Calculated properties

MgSn<sub>3</sub>Zn<sub>2</sub>O<sub>6</sub> [P4mm] was studied in rev-vdW-DF2, where its mean density of states in a window of roughly ±0.4 eV centred on E<sub>F</sub> equals 0.121 states/eV per atom. Within DFT (LDA), PtSTe [P2<sub>1</sub>/m] is found to have a mean density of states in a window of roughly ±0.4 eV centred on E<sub>F</sub> of 0.307 states/eV per atom. Within DFT (PBEsol), Au<sub>2</sub>CuSn<sub>3</sub> [R-3c] (remark: doubtful: the average over energy may be far from the value at the Fermi level itself, and can even change the other way) is found to have a mean density of states in a window of roughly ±0.4 eV centred on E<sub>F</sub> of 0.351 states/eV per atom. Within DFT (PBEsol), WTiO4 [Pnc2] (-1.6% uniaxial strain along [100]) is found to have a mean density of states in a window of roughly ±0.4 eV centred on E<sub>F</sub> of 0.624 states/eV per atom, an energy difference ΔE with respect to the unstrained lattice of 2.326 meV/atom and a uniaxial stress (tension positive) of -4.184 GPa.